At the scalar-relativistic r2SCAN level, an isolated pair of neutral Zr and Te atoms (lowest electronic state found, classical scattering by the repulsive part of the potential, by centre-of-mass energy) (remark: not checked against measurements) shows a MTCS at 100 eV of 5.63 Å², a MTCS at 300 eV of 3.48 Å², a MTCS at 1000 eV of 1.89 Å² and a MTCS at 3000 eV of 1.01 Å².
According to LAK on r2SCAN geometries, a Zn atom (bonded to 4 O at 1.92 to 2.09 Å) in amorphous In-Ga-Zn oxide (In:Ga:Zn = 1:3:6) (defect-free, quenched sample 3) (remark: such values missed their lab check; a learned potential made the glass) has a ⁶⁷Zn quadrupolar coupling constant C_Q of -24.7 MHz.
According to r2SCAN+rVV10, polar orthorhombic (Pca21) ZrO2 with Y on 6.25% of the cation sites and F on 3.12% of the anion sites (stress-free, Zr30Y2O62F2 SQS supercell, one configuration) has a cell volume normalized per cation site of 34.28 Å³ and an average polar anion displacement relative to the fluorite structure of 0.285 Å.
According to r²SCAN, a Ga atom (neighbours O at 1.83, 1.83, 1.87 and 1.88 Å; nearest metal Ga at 2.91 Å; 2.17 Å from the defect) at an O vacancy (charge +2; the missing O was bonded to 4 Ga; nearest metals Ga at 2.1 Å, Ga at 2.2 Å, Ga at 2.3 Å, Ga at 2.4 Å and Ga at 3.3 Å) in amorphous Ga2O3 (remark: not checked against measurements; a learned potential made the glass; without the cell's charged background, about 0.2 eV higher per unit of positive charge; with the core hole its sign may differ) has an initial-state contribution to the Ga 1s binding energy shift from the average over Ga atoms in the defect-free film of 0.47 eV and a Ga 1s binding energy shift without final-state effects, relative to the same atom in the absence of the defect of 0.44 eV.
According to r²SCAN, an interstitial O2 molecule in amorphous InGaZnO4 (cooled at 270 K/ps) (at a site beside a void where it rests at charge 0 as a triplet O2 molecule, with O bonded to no metal, and O bonded to no metal) (remark: a learned potential made the glass; not checked against measurements, and a related check on crystals missed; one site in one model) has an effective U of the defect of 0.56 eV.
According to scalar-relativistic LDA, a two-atom system of uncharged Ti and In in free space (lowest-lying state found, measured from the free-atom dissociation limit) (remark: not checked against measurements) has an energy relative to the separated atoms at R = 1.2 Å of 64.56 eV, an energy relative to the separated atoms at R = 1.3 Å of 42.83 eV, an energy relative to the separated atoms at R = 1.4 Å of 28.37 eV, an energy relative to the separated atoms at R = 1.5 Å of 18.74 eV, an energy relative to the separated atoms at R = 1.6 Å of 12.09 eV and an energy relative to the separated atoms at R = 1.8 Å of 4.462 eV.
According to CCSD(T)//ωB97X-D3(BJ), the electron-induced heterolytic cleavage SiClBrI → SiBrI⁺ + Cl⁻ in the gas phase (remark: not checked against measurements) has a thermochemical threshold at 0 K of 8.27 eV.
At the LDA level, polar orthorhombic (Pca21) Hf0.5Zr0.5O2 with Y on 6.25% of the cation sites and compensating vacancies on 1.56% of the O sites ((001)-oriented film at +2% biaxial strain, single Hf15Zr15Y2O63 special quasirandom structure) (remark: not checked against measurements) shows a unit-cell dimension a of 5.311 Å, a cell parameter b of 5.112 Å and a c-axis length of 4.975 Å.
At the r²SCAN level, a Hf_i center in diamond cubic silicon (most stable configuration on the diffusion path) (remark: this method missed its lab check) shows a lowest eigenvalue of the elastic dipole tensor in charge state 0 (positive for lattice expansion) of 6.5 eV, a second-largest principal component of the elastic dipole tensor for charge state 0 (positive if the defect expands the lattice) of 6.8 eV and a largest principal value of the elastic dipole tensor in charge state 0 (positive for lattice expansion) of 6.8 eV.
According to PBE0-D3(BJ)//ωB97X-D3(BJ), the gas-phase bond fission of WOBr2 yielding WOBr + Br (remark: not checked against measurements; a ground state's spin is unsure) has a bond dissociation energy at 0 K of 4.05 eV.
According to r2SCAN+rVV10, the etch step (*Si)SiF3 + HF(g) + H2O(g) → *SiH + H2O(g) + SiF4(g) (HF breaking the last Si-Si back bond, with H2O as the proton's relay; once the site has reacted with 2 HF) on Si0.5Ge0.5(100)(2×1) with two H per dimer (one on each atom) (Si center with initial d(Si–F) = 1.58, 1.59, 1.59 Å and d(Si–Si) = 2.33 Å, breaking the 2.33 Å bond, cell area 1.22 nm²) (remark: its k-points omit Γ, so the gap may be too wide; may include the relief of strain in an etched pit; one random arrangement of the alloy) has a calculated thin-slab band gap including surface states after the reaction step and removal of any gaseous product of 1.82 eV.
At the r2SCAN + SOC + Boltzmann transport with a constant mean free path level, silver subfluoride (Ag2F) in P-3m1 (r2SCAN structure) (remark: not checked against measurements) shows a transverse Lorentz-force magnetoresistance Δρ/ρ (mean over three axes, B × MFP = 100 T nm) of 0.13 %, a transverse Lorentz-force magnetoresistance Δρ/ρ (mean over three axes, B × MFP = 1000 T nm) of 10 %, a longitudinal orbital MR (three-axis average, field × mean free path = 100 T nm) of 0.031 % and a longitudinal orbital MR (three-axis average, field × mean free path = 1000 T nm) of 2.5 %.